Q: What does r2SCAN+rVV10 give for C₄H₆Cl₂CuN₂O₂ [Pc]?
A: The volume magnetization μ_0M is 0.065 T.